compound, symmetry, case, functional, result
L10 GaTi (110) surface, -, film thickness 9.8 Å, DFT-PBEsol, average nearest-neighbor distance 2.741 Å; film thickness measured between the outermost atomic centers 7.923 Å; closest atom–atom distance 2.716 Å
VTa2C3 (010) surface, Immm, film thickness 6.5 Å, DFT-PBEsol, average nearest-neighbor distance 2.096 Å; film thickness measured between the outermost atomic centers 4.489 Å; closest atom–atom distance 1.969 Å
Si2CN4, Aea2, "(100) surface, 13.8 Å film", DFT-PBEsol, average nearest-neighbor distance 1.486 Å; film thickness measured between the outermost atomic centers 12.25 Å; closest atom–atom distance 1.199 Å
BiSbTe3, P21/m, "sheet, 2 layers", PBE+D3(BJ), average nearest-neighbor distance 3.030 Å; out-of-plane distance between the outermost atoms 17.60 Å; mean interlayer distance 10.12 Å
Ga3SbAs2 (11-20) surface, P3m1, film thickness 10.4 Å, DFT-PBE, average nearest-neighbor distance 2.509 Å; film thickness measured between the outermost atomic centers 9.329 Å; closest atom–atom distance 2.452 Å
AlBeB (110) surface, F-43m, film thickness 3.5 Å, DFT-PBEsol, average nearest-neighbor distance 2.063 Å; film thickness measured between the outermost atomic centers 1.862 Å; closest atom–atom distance 2.039 Å
NiCu, P-6m2, "(11-20) surface, 3.7 Å film", DFT-PBEsol, average nearest-neighbor distance 2.363 Å; film thickness measured between the outermost atomic centers 2.419 Å; closest atom–atom distance 2.248 Å
bridgmanite (MgSiO3), -, "(001) face, film thickness 4.8 Å", DFT (LDA), average nearest-neighbor distance 1.764 Å; film thickness measured between the outermost atomic centers 4.037 Å; closest atom–atom distance 1.648 Å
NbSiAs (100) surface, P4/nmm, film thickness 5.2 Å, DFT-PBEsol, average nearest-neighbor distance 2.568 Å; film thickness measured between the outermost atomic centers 3.469 Å; closest atom–atom distance 2.457 Å
TaNbAsP, Imm2, "(010) surface, 5.1 Å film", DFT-PBE, average nearest-neighbor distance 2.519 Å; film thickness measured between the outermost atomic centers 3.416 Å; closest atom–atom distance 2.460 Å
α-TiO, C2/m, "(010) surface, 8.2 Å film", DFT (LDA), average nearest-neighbor distance 1.984 Å; film thickness measured between the outermost atomic centers 6.593 Å; closest atom–atom distance 1.945 Å
InScN2 (11-20) surface, R-3m, film thickness 8.2 Å, DFT-PBE, average nearest-neighbor distance 2.189 Å; film thickness measured between the outermost atomic centers 6.552 Å; closest atom–atom distance 2.081 Å
In2SeS, R3m, "nanosheet, 2 monolayers", PBE+D3(BJ), average nearest-neighbor distance 2.599 Å; out-of-plane distance between the outermost atoms 13.48 Å; mean interlayer distance 8.206 Å
Al2NiCo (110) surface, P4/mmm, film thickness 8.0 Å, DFT-PBEsol, average nearest-neighbor distance 2.417 Å; film thickness measured between the outermost atomic centers 6.206 Å; closest atom–atom distance 2.372 Å
epsilon-SnCu3 (100) surface, Pmmn, film thickness 4.3 Å, DFT-PBEsol, average nearest-neighbor distance 2.576 Å; film thickness measured between the outermost atomic centers 2.664 Å; closest atom–atom distance 2.517 Å
layered hexagonal AlN (0001) surface, -, film thickness 14.6 Å, DFT-PBE, average nearest-neighbor distance 1.915 Å; film thickness measured between the outermost atomic centers 12.67 Å; closest atom–atom distance 1.914 Å